{"formula": "KBa2LaF8", "sg": "No. 119", "xc": "DFT-r2SCAN", "V_zz(K) [×10²¹ V/m²]": -0.71, "η of the EFG at K": 0.00, "abs(C_Q) for K [MHz]": 1.03, "highest ν_NQR(K) [MHz]": 0.515, "V_zz(La) [×10²¹ V/m²]": 0.57, "η of the EFG at La": 0.00}
{"formula": "W2Cu3Ga8", "sg": "No. 220", "xc": "DFT-r2SCAN", "shear elastic modulus [GPa]": 63.5, "Young's modulus (Y) [GPa]": 163, "negative ratio of transverse to axial strain": 0.28, "theoretical density [g/cm3]": 8.76, "B [GPa]": 124, "universal elastic anisotropy (A_U)": 0.68}